optB88-vdW on rev-vdW-DF2 geometries predicts that an ordered monolayer of the carboxylic acid C12H22O2 (R-COOH → RCOO* + H*, R = undec-10-enyl, H* on a surface anion) on bare rutile TiO2(110) (3.49 molecules per nm², 2 per cell) (remark: this kind of calculation missed its lab check; sensitive to the slab's thickness; such changes were mostly too negative; protons moved, so the layer isn't quite the equation's product) has a work function shift ΔΦ on coating (vacuum-level step, excluding band bending) of -1.42 eV. BEEF-vdW on rev-vdW-DF2 geometries predicts that an ordered monolayer of the phosphonic acid C10H6F17O3P (R-PO(OH)2 → RPO3H* + H*, R = 1H,1H,2H,2H-perfluorodecyl, H* on a surface anion) on wurtzite ZnO, clean (10-10) surface (grafting density 2.98 molecules/nm², 1 per simulation cell) (remark: this kind of calculation missed its lab check; such changes were mostly too negative) has a work function shift ΔΦ on coating (vacuum-level step, excluding band bending) of 1.29 eV. rev-vdW-DF2 predicts that an ordered monolayer of the phosphonic acid C6H6F9O3P (R-PO(OH)2 → RPO3H* + ½ H2, R = 1H,1H,2H,2H-perfluorohexyl) on bare RuAl(110) (2.28 molecules per nm², 2 per cell) (remark: this kind of calculation missed its lab check; r2SCAN+rVV10's magnetism here may be an artefact; such changes were mostly too negative) has a work function change upon coating of -0.18 eV. r2SCAN+rVV10 on rev-vdW-DF2 geometries gives an ordered monolayer of the alkyne C12H5F17 (R-C≡CH → RCC* + ½ H2, R = 1H,1H,2H,2H-perfluorodecyl) on bare Au(111) (3.43 molecules per nm², 1 per cell) (remark: this kind of calculation missed its lab check; such changes were mostly too negative; without the herringbone reconstruction) a work function change upon coating of -0.37 eV. BEEF-vdW on rev-vdW-DF2 geometries predicts that an ordered monolayer of the thiol C10H5F17S (R-SH → RS* + ½ H2, R = 1H,1H,2H,2H-perfluorodecyl) on adsorbate-free NiAl(110) (grafting density 3.46 molecules/nm², 2 per simulation cell) (remark: this kind of calculation missed its lab check; such changes were mostly too negative) has a work function change upon coating of 0.16 eV. rev-vdW-DF2 predicts that an ordered monolayer of the thiol C4H10S (R-SH → RS* + ½ H2, R = butyl) on bare Nb(110) (5.21 molecules per nm², 2 per cell) (remark: this kind of calculation missed its lab check; such changes were mostly too negative) has a work function change upon coating of -2.31 eV. r2SCAN+rVV10 on rev-vdW-DF2 geometries predicts that an ordered monolayer of the phosphonic acid C12H27O3P (R-PO(OH)2 → RPO3H* + ½ H2, R = dodecyl) on clean rhodium (111) surface (grafting density 4.6 molecules/nm², 2 per simulation cell) (remark: this kind of calculation missed its lab check; such changes were mostly too negative) has a work function change upon coating of -1.45 eV. r2SCAN+rVV10 on rev-vdW-DF2 geometries predicts that an ordered monolayer of the phosphonic acid C12H27O3P (R-PO(OH)2 → RPO3H* + H*, R = dodecyl, H* on a surface anion) on bare hexagonal La2O3(0001) (4.99 molecules per nm², 2 per cell) (remark: this kind of calculation missed its lab check; such changes were mostly too negative; protons moved, so the layer isn't quite the equation's product; includes a rearrangement of the surface) has a work function shift ΔΦ on coating (vacuum-level step, excluding band bending) of -0.06 eV. r2SCAN+rVV10 on rev-vdW-DF2 geometries predicts that an ordered monolayer of the sulfonic acid C18H38O3S (R-SO3H → RSO3* + H*, R = octadecyl, H* on a surface anion) on adsorbate-free MgO(100) (grafting density 3.25 molecules/nm², 2 per simulation cell) (remark: this kind of calculation missed its lab check; such changes were mostly too negative) has a work function shift ΔΦ on coating (vacuum-level step, excluding band bending) of 1.10 eV. BEEF-vdW on rev-vdW-DF2 geometries predicts that an ordered monolayer of the phosphonic acid C4H11O3P (R-PO(OH)2 → RPO3H* + H*, R = butyl, H* on a surface anion) on bare tetragonal SrTiO3(001), SrO-ended (grafting density 4.95 molecules/nm², 3 per simulation cell) (remark: this kind of calculation missed its lab check; such changes were mostly too negative) has a work function shift ΔΦ on coating (vacuum-level step, excluding band bending) of 2.13 eV. rev-vdW-DF2 gives an ordered monolayer of the alkene C13H26O (Ge-H* + R-CH=CH2 → Ge-CH2CH2R*, R = 11-hydroxyundecyl) on dimerized Ge(100)-(2×1) with each dimer atom's dangling bond saturated by one H (grafting density 3.13 molecules/nm², 1 per simulation cell) (remark: this kind of calculation missed its lab check; such changes were mostly too negative) a work function shift ΔΦ on coating (vacuum-level step, excluding band bending) of -0.24 eV. optB88-vdW on rev-vdW-DF2 geometries gives an ordered monolayer of the carboxylic acid C13H10O2 (R-COOH → RCOO* + ½ H2, R = biphenyl-4-yl) on clean tantalum (110) surface (grafting density 5.21 molecules/nm², 2 per simulation cell) (remark: this kind of calculation missed its lab check; such changes were mostly too negative; noisy by about 0.05 eV; a carboxylate has bent over, and binds through its carbon too) a work function change upon coating of -1.47 eV. rev-vdW-DF2 gives an ordered monolayer of the carboxylic acid C7HF5O2 (R-COOH → RCOO* + H*, R = pentafluorophenyl, H* on a surface anion) on bare monoclinic HfO2(001) substrate (grafting density 3.79 molecules/nm², 2 per simulation cell) (remark: this kind of calculation missed its lab check; such changes were mostly too negative; the surface may rebuild to a lower form; includes a rearrangement of the surface) a work function shift ΔΦ on coating (vacuum-level step, excluding band bending) of -0.85 eV. optB88-vdW on rev-vdW-DF2 geometries gives an ordered monolayer of the phosphonic acid C4H11O3P (R-PO(OH)2 → RPO3* + H2, R = butyl) on clean platinum (111) surface (grafting density 3.75 molecules/nm², 1 per simulation cell) (remark: this kind of calculation missed its lab check; such changes were mostly too negative; noisy by about 0.05 eV) a work function change upon coating of -1.37 eV. BEEF-vdW on rev-vdW-DF2 geometries gives an ordered monolayer of the thiol C6H6S (R-SH → RS* + ½ H2, R = phenyl) on clean aluminum (111) surface (grafting density 4.15 molecules/nm², 2 per simulation cell) (remark: this kind of calculation missed its lab check; such changes were mostly too negative; a thicker slab binds a little more weakly) a work function change upon coating of -0.59 eV. r2SCAN+rVV10 on rev-vdW-DF2 geometries predicts that an ordered monolayer of the amine C10H6F17N (R-NH2 → RNH2*, R = 1H,1H,2H,2H-perfluorodecyl) on bare monoclinic ZrO2(-111) (3.38 molecules per nm², 3 per cell) (remark: this kind of calculation missed its lab check; such changes were mostly too negative) has a work function shift ΔΦ on coating (vacuum-level step, excluding band bending) of -1.03 eV.